DFT results

Fe13Co3 (P4/mmm), neutral Co vacancy (site 1 of 3), 32-atom cell, Co-rich by PBEsol => formation energy 2.4 eV
Cl6Na2ScTl (R3), neutral Cl self-interstitial (Cl_{i}), 40 atoms per supercell, pure elements as reference by r2SCAN => formation energy 0.5 eV
Ta3Mo (Pmma), neutral Ta vacancy (site 1 of 3), 32-atom cell, Mo-rich by r2SCAN+SOC (remark: doubtful: it includes the strain energy of another functional's geometry) => formation energy 4.6 eV
C2SiTa (P-4m2), neutral C-on-Si antisite defect (C_{Si}), 32 atoms per supercell, pure elements as reference by r2SCAN => formation energy 4.8 eV
As5BGa4 (I-4), neutral As vacancy (V_{As}) (next to 4 Ga), 40 atoms per supercell, pure elements as reference by AM05 (remark: doubtful: it includes the strain energy of another functional's geometry) => formation energy 2.9 eV
Ge3Si5C6 (Cm), neutral Ge vacancy (next to 3 C), 42-atom cell, from the pure elements by PET-MAD-S 1.6 (machine-learned potential) => formation energy 2.2 eV
ordered In0.625Al0.375Sb (Pm), neutral Sb vacancy (V_{Sb}) (site 8 of 8), 32 atoms per supercell, pure elements as reference by LDA (remark: doubtful: it includes the strain energy of another functional's geometry) => formation energy 2.6 eV
In2NTi2 (R-3m), neutral In-on-Ti antisite defect (In_{Ti}), 35 atoms per supercell, pure elements as reference by HSE06 (remark: doubtful: it includes the strain energy of another functional's geometry) => formation energy 3.3 eV
AuS4V2 (Imm2), neutral Au-on-S antisite defect (Au_{S}) (3-fold site), 35 atoms per supercell, pure elements as reference by r2SCAN => formation energy 2.2 eV
Sc4As3Se (Cmmm), neutral Se vacancy, 32-atom cell, from the pure elements by LDA (remark: doubtful: it includes the strain energy of another functional's geometry) => formation energy 4.5 eV
In4Pd3Pt (R-3m), neutral H interstitial (H_{i}), 32 atoms per supercell, pure elements as reference by PET-MAD-S 1.6 (machine-learned potential) => formation energy 0.7 eV
Pt2S8SnZr (P-3m1), neutral S vacancy (V_{S}) (site 4 of 4), 36 atoms per supercell, pure elements as reference by r2SCAN+D3(BJ) => formation energy 2.3 eV
ordered HfS1.5Se0.5, neutral S vacancy (V_{S}) (site 3 of 6) in a sheet, 36 atoms per supercell, pure elements as reference by r2SCAN (remark: doubtful) => formation energy 4.2 eV
Al5As6Ga2P (Cm), neutral Ga-on-Al antisite defect (Ga_{Al}) (site 5 of 5), 28 atoms per supercell, pure elements as reference by PET-MAD-S 1.6 (machine-learned potential) => formation energy 0.3 eV
HfTa5W6 (C2/m), neutral N interstitial (N_{i}), 24 atoms per supercell, pure elements as reference by r2SCAN+SOC (remark: doubtful: it includes the strain energy of another functional's geometry) => formation energy -2.3 eV
LiSnBr3, neutral Li vacancy in a sheet, 20-atom cell, from the pure elements by MACE-MPA-0+D3(BJ) (machine-learned potential) => formation energy 2.6 eV
PbSSe2Sn2 (I4/mmm), neutral Se vacancy (V_{Se}), 30 atoms per supercell, pure elements as reference by HSE06 (remark: doubtful: it includes the strain energy of another functional's geometry) => formation energy 2.0 eV
BiCs4Rb2Sb (P-6m2), neutral Sb vacancy (V_{Sb}), 32 atoms per supercell, pure elements as reference by PBEsol => formation energy 2.3 eV
Fr2PtH4 (I4/mmm), neutral H vacancy, 28-atom cell, from the pure elements by r2SCAN => formation energy 1.4 eV
InIrMg2O6 (R3), neutral Ir self-interstitial (Ir_{i}), 40 atoms per supercell, pure elements as reference by LDA (remark: not the ground state; doubtful: it includes the strain energy of another functional's geometry) => formation energy 1.4 eV
As4CuHf2 (P-4m2), neutral As-on-Cu antisite defect (As_{Cu}), 28 atoms per supercell, pure elements as reference by PBEsol (remark: doubtful) => formation energy 2.5 eV
HNi2 (P-3m1), neutral C interstitial (C_{i}), Ni-rich environment, 27 atoms per supercell by AM05 (remark: doubtful: it includes the strain energy of another functional's geometry) => formation energy 0.2 eV
AgRhGeS4 (Imma), neutral Rh vacancy, 28-atom cell, from the pure elements by PET-OMat-S+D3(BJ) (machine-learned potential) => formation energy 4.4 eV
MoNi2Ti3 (P4/mmm), neutral Ti-on-Ni antisite defect (Ti_{Ni}), 24 atoms per supercell, pure elements as reference by MS0 (remark: doubtful: it includes the strain energy of another functional's geometry) => formation energy 1.3 eV
Co2Sn4Zn (R-3m), neutral Zn-on-Sn antisite defect (Zn_{Sn}) (9-fold site), 28 atoms per supercell, pure elements as reference by LDA (remark: doubtful: it includes the strain energy of another functional's geometry) => formation energy 0.9 eV
ordered AlAs0.75Sb0.25 (Amm2), neutral Al vacancy (V_{Al}) (site 2 of 5), 48 atoms per supercell, pure elements as reference by r2SCAN+rVV10 (remark: doubtful) => formation energy 3.3 eV
CsF7Y2 (Cmmm), neutral F vacancy (V_{F}) (site 2 of 3), 40 atoms per supercell, pure elements as reference by HSE06 => formation energy 6.8 eV
FeMoV6 (P4/mmm), neutral vanadium vacancy (Vac_{V}) (site 1 of 3), 32 atoms per supercell, pure elements as reference by HSE06 (remark: doubtful: it includes the strain energy of another functional's geometry) => formation energy 2.1 eV
Fe7Co (R-3m), neutral Fe vacancy (site 3 of 4), 32-atom cell, Co-rich by GAM (remark: doubtful: it includes the strain energy of another functional's geometry) => formation energy 2.4 eV
Cd2Mg2Se3Te (R3m), neutral Cd vacancy (V_{Cd}) (next to 4 Se), 32 atoms per supercell, pure elements as reference by MACE-MPA-0+D3(BJ) (machine-learned potential) => formation energy 2.0 eV
Cu3Si2 (R-3m), neutral Cu vacancy (next to 6 Cu and 6 Si), 35-atom cell, Si-rich by HSE06 (remark: doubtful: it includes the strain energy of another functional's geometry) => formation energy 0.7 eV
CaNi4Al8 (C2/m), neutral Ca-on-Ni antisite, 26-atom cell, from the pure elements by r2SCAN => formation energy 4.9 eV